DFT results

Compound; Symmetry; Case; Method; Remark; Result
AlN(10-10) with one NH2 on each surface Al atom and one H on each surface N atom; -; "N atom (in C9H24HfN3; bonded to 2 C and Hf; one of 3 alike) of the adsorbed product of the step N-H* + Hf(NEtMe)4 → N-Hf(NEtMe)3* + HNEtMe, adsorption density 1.08 nm⁻²"; PBEsol ΔSCF on r2SCAN+rVV10 geometries; "not checked against measurements; the product may have lower forms"; EB(N 1s) − EB(N 1s of N bonded to 2 C and one Hf in gaseous TEMAH) -1.60 eV
the second intermediate in the aqueous cleavage of the Si-O bond of SiF3-OSiH3 (a cluster model of SiO2) by water (helped by HF); -; "3 further explicit waters, etchant at 1 mol/L, associative path; at this point: adduct"; ωB97M-V/SMD//B3LYP-D4; -; "Si-O Wiberg bond order (bond to the leaving group) 0.65; IAO net charge q(Si) of the central atom 2.01 e; intrinsic atomic orbital (IAO) charge of the departing oxygen -1.00 e"
CoSi2 (cobalt disilicide); #225; substitutional aluminum impurity at the silicon site; DFT (PBEsol); not checked against measurements; "E_f − E_f,min for Al sites, Co-rich limit bounded by zero native defect formation energy 0.00 eV; E_f − E_f,min for Al sites, Si-rich limit bounded by zero native defect formation energy 0.00 eV; defect formation energy relative to the lowest-energy Al site, with chemical potentials halfway between their extremes 0.00 eV"
adsorbed SiO on Mo(110); -; -; r2SCAN+rVV10//rev-vdW-DF2; the same calculation in rev-vdW-DF2 missed its lab check on binding energies; "Gibbs adsorption energy within the harmonic approximation at 200 °C and 10 Pa -2.57 eV; Gibbs adsorption energy within the harmonic approximation at 300 °C and 10 Pa -2.33 eV; Gibbs adsorption energy within the harmonic approximation at 400 °C and 10 Pa -2.08 eV"